Computed values

Calculations on La replacing Ge in argutite (germanium oxide) with r2SCAN with HSE06 band edges (remark: less sure for a partly filled d or f shell; the host's gap may be too narrow; this method missed its lab check) yield a transition level above valence band (0/-1) of 1.17 eV and a transition level below conduction band (0/-1) of 2.59 eV.
Calculations on a Ga atom (bonded to 5 O; 3.93 Å from the defect) at an O vacancy (charge +2; the missing O was bonded to 3 Ga; nearest metals Ga at 1.8 Å, Ga at 2.4 Å, Ga at 2.6 Å, Ga at 2.9 Å and Ga at 3.3 Å) in amorphous ternary oxide containing gallium and zinc in a mole ratio of 5 to 1 with LAK on r2SCAN geometries (remark: such values missed their lab check; a learned potential made the glass; includes a lasting rearrangement of the glass) yield a quadrupole coupling C_Q of ⁷¹Ga of -28.0 MHz.
Calculations on the etch step (*O)SiF3 + ClF3(g) → *OClF2 + SiF4(g) (ClF3 breaking the last Si-O back bond; once the site has reacted with 1 HF) on α-quartz SiO2(0001) with 9.7 geminal silanols per nm² (1.44 nm² cell) with rev-vdW-DF2//r2SCAN+rVV10 (remark: not checked against measurements) yield an adsorption energy before reaction (negative if bound) of -0.48 eV, a reaction energy (from the separated reactants to the separated products) of 0.16 eV, a reaction energy (from the separated reactants to the separated products, at the best site found) of -0.38 eV and a reaction energy (from the separated reactants to the adsorbed products, before desorption) of -0.13 eV.
Calculations on the Al self-interstitial in aluminum nitride (charge +3, Cs symmetry, local vibrational mode: the highest of 2, mostly of atoms other than the defect's Al) with PBEsol at r2SCAN's lattice (remark: may lie within the host's longitudinal optical band) yield a harmonic wavenumber of 905 cm-1.
Calculations on a Zn atom (bonded to 4 O; 3.19 Å from the defect) at an O vacancy holding one H (charge -1; as H on metal; the missing O was bonded to 1 In and 3 Zn; nearest metals Zn at 1.3 Å, In at 2.0 Å, Zn at 2.1 Å, Zn at 2.3 Å and Zn at 3.1 Å) in amorphous ternary oxide containing indium and zinc in a mole ratio of 1 to 3 with LAK on r2SCAN geometries (remark: such values missed their lab check; a learned potential made the glass; it may ionize in a larger cell; metals trap two of the electrons, and in HSE06 such forms are almost never as stable as charge +1) yield a quadrupole coupling C_Q of ⁶⁷Zn of 27.8 MHz.
Calculations on an O atom (neighbours Ga at 1.83 Å (which has 4 O), Ga at 1.86 Å (5 O), Zn at 2.24 Å (4 O)) in a-In–Ga–Zn–O with cation ratio In:Ga:Zn = 2:3:1 (defect-free, quenched sample 2, 1 eV broadening, energy scale calibrated to ZnO's measured peak) with LAK with a full core hole on r2SCAN geometries (remark: such values missed their lab check; a learned potential made the glass) yield an onset of the O K-edge absorption (where the cross-section reaches 0.25 Mb) of 532.31 eV, a centroid of the O K-edge absorption (over 528 to 548 eV) of 538.49 eV, a peak energy of the O K-edge absorption (1st of 2 peaks) of 533.9 eV and a peak energy of the O K-edge absorption (2nd of 2 peaks) of 537.3 eV.
With RPBE//r2SCAN+rVV10, we obtain for the reaction N-H* + N-Mg(C5H5)* → (N)2Mg* + CpH (later ligand exchange; following N-H* + MgCp2 → N-Mg(C5H5)* + CpH; the grafted Mg is bonded to one N and two NH2 of the surface) on β-Si<sub>3</sub>N<sub>4</sub>(0001) surface with 6.0 NH<sub>2</sub>/nm² and 6.0 NH/nm² (1.50 nm² cell) (remark: r2SCAN+rVV10 missed its lab check on barriers) an activation barrier of 1.27 eV, a reverse barrier (from the adsorbed products) of 0.42 eV and an overall barrier (largest rise from any state to a later one, desorption included) of 1.27 eV.
With HSE06 on r2SCAN geometries, we obtain for an O atom (bonded to 2 In and 2 Zn; 3.18 Å from the defect) at an O vacancy (charge +2; the missing O was bonded to 2 In and 2 Zn; nearest metals Zn at 2.1 Å, Zn at 2.3 Å, In at 2.4 Å, In at 2.4 Å and Zn at 2.8 Å) in amorphous ternary oxide containing indium and zinc in a mole ratio of 1 to 2 (remark: such values missed their lab check; a learned potential made the glass; includes a lasting rearrangement of the glass) a quadrupole coupling C_Q of ¹⁷O of -2.69 MHz.
Calculations on a complex of Y replacing Hf and F replacing O in zircon-type hafnium orthosilicate (charge -1, spin 1/2, about Cs symmetry, nucleus: O with 1 Si at 1.63 Å and 2 Hf at 2.10 to 2.16 Å, 1.63 Å from the atom with the most spin) with HSE06 (remark: this charge is never the stable one) yield an isotropic ¹⁷O hyperfine coupling a of -96.5 MHz, an axial ¹⁷O hyperfine coupling b (A∥ = a + 2b) of -10.1 MHz, a quadrupole coupling eQVzz/h of ¹⁷O of -2.53 MHz, a field-gradient asymmetry η of 0.62, a net spin on the atom (in its Voronoi cell) of 0.073 electrons and a net s spin on the atom (in its PAW sphere) of 0.010 electrons.
With PBEsol, we obtain for a single Pd adatom at a densely packed step edge of V(110) (remark: the same calculation in r2SCAN+rVV10 missed its lab check on barriers) a hopping barrier on the upper terrace of 0.346 eV, a hopping barrier along the step's foot of 0.365 eV, a barrier for descending the step by a hop, from its upper edge of 1.149 eV, a Ehrlich-Schwoebel barrier by a hop (descent saddle less terrace saddle) of 0.929 eV, a barrier for descending the step by exchange, from its upper edge of 0.490 eV and a Ehrlich-Schwoebel barrier by exchange (descent saddle less terrace saddle) of 0.270 eV.
Calculations on a WSe<sub>2</sub> multilayer of 6 layers in the AbA BcB AbA CaC AbA BcB stacking order (sites lettered from the bottom, anions in capitals) with LDA (remark: not checked against measurements) yield a valence band maximum relative to the vacuum above of -5.114 eV and a conduction band minimum relative to the vacuum above of -4.174 eV.
Calculations on a shorted capacitor of tetragonal (P4mm) BaTiO3 (001) between Al(001) electrodes (17 cation planes thick, ending in BaO, fcc Al strained to fit the film, started as one domain, polarity named as it started) with RPBE on r2SCAN+rVV10 geometries (remark: not checked against measurements; the film split into two opposed domains, so its polarization and field are only means; an electrode reconstructed; sensitive to spin; carriers spilled into the film in r2SCAN+rVV10, so barriers and fields reflect a pinned band edge, not the interface; rough, as the potential in the film isn't linear) yield an out-of-plane electric field in the film (negative if it opposes the polarization) of -0.1 MV/cm.
Calculations on the nearest metal to an H on metal at an O vacancy holding one H (charge -1; with two electrons trapped on metals) in amorphous ternary oxide containing indium and gallium in a mole ratio of 1 to 5 with r2SCAN ΔSCF (remark: not checked against measurements; a learned potential made the glass; without the cell's charged background, about 0.2 eV higher per unit of positive charge; some sites may ionize in a larger cell; some sites include a lasting rearrangement of the glass; most sites are probably less stable than at charge +1) yield a core-level Ga 2p binding-energy shift (relative to its element's mean in the defect-free film, mean over 22 sites where that is Ga) of -0.23 eV, a core-level Ga 2p binding-energy shift (relative to its element's mean in the defect-free film, lowest of 22 sites where that is Ga) of -0.98 eV, a core-level Ga 2p binding-energy shift (relative to its element's mean in the defect-free film, highest of 22 sites where that is Ga) of 0.54 eV, a core-level Ga 2p binding-energy shift (relative to its element's mean in the defect-free film, mean over the 11 sites where it's bonded to 3 O and 1 H) of -0.23 eV and a core-level Ga 2p binding-energy shift (relative to its element's mean in the defect-free film, mean over the 10 sites where it's bonded to 4 O and 1 H) of -0.16 eV.
With rev-vdW-DF2, we obtain for Cl adatom on Al/Co-terminated CoAl(110) pre-dosed with CH<sub>3</sub> at 6.6 nm⁻² (0.91 nm² cell) (remark: this method missed its lab check on clean surfaces) an adsorption energy (negative if bound) of -3.16 eV and a change in adsorption energy from the clean surface (positive if weaker) of 0.66 eV.
With r2SCAN molecular dynamics, we obtain for the recoil ejection of F from the surface of initially bare Al(110), then modified (added F: 2.2 per nm²) (kick along the outward normal to the F atom, which has 1 F-Al bond to the surface and is outermost, 0.90 nm² cell at 0 K, one trajectory after a recoil of 7.01 eV) a force pulling the F back (at 6.65 fs) of 3.52 eV/Å, a force pulling the F back (at 14.4 fs) of 2.57 eV/Å, a force pulling the F back (at 21.99 fs) of 1.85 eV/Å, a force pulling the F back (at 32.55 fs) of 0.99 eV/Å, a force pulling the F back (at 44.51 fs) of 0.50 eV/Å and a force pulling the F back (at 55.23 fs) of 0.36 eV/Å.
Calculations on gaseous IrO2Br (name: bromodioxoiridium) with binary-encounter-Bethe (BEB) theory on G0W0 levels//ωB97X-D3(BJ) (remark: not checked against measurements) yield a total electron-impact ionization cross section at 100 eV of 11.8 Å², a total electron-impact ionization cross section at 200 eV of 9.69 Å², a total electron-impact ionization cross section at 500 eV of 5.87 Å² and a total electron-impact ionization cross section at 1000 eV of 3.61 Å².